Mg3V2O8 (No. 64), +2.4% uniaxial strain along [001]
functional: DFT (PBEsol)
computed E_g^dir: 3.362 eV
measured: unstrained Mg3V2O8 (Cmce): optical gap = 3.85 eV (fundamental absorption boundary, optical absorption)

ZnS (P3m1), -1.5% biaxial strain in the (10-10) plane, other dimensions held
functional: DFT-LDA
computed E_g^dir: 2.212 eV
measured: unstrained ZnS (cubic, F-43m): band gap = 3.8 eV (single crystal)

Cs3Li2I5 (No. 44)
functional: HSE06 hybrid DFT
computed E_g^dir: 4.794 eV

Ca3PbS4 (P4/mmm), at 4 GPa
functional: DD-RSH-CAM
computed E_g^dir: 1.675 eV

Ge2N2O (No. 36)
functional: HSE06 hybrid DFT
computed E_g^dir: 4.603 eV

ScInS2 (No. 166)
functional: HSE06 hybrid DFT
computed E_g^dir: 2.175 eV
hole effective mass (harmonic mean over directions): 0.289 m₀

Li2Cd2BrCl5 (No. 1)
functional: AM05
computed E_g^dir: 3.001 eV

BiAlF6 (No. 148), at 8 GPa
functional: HSE06 hybrid DFT
computed E_g^dir: 6.987 eV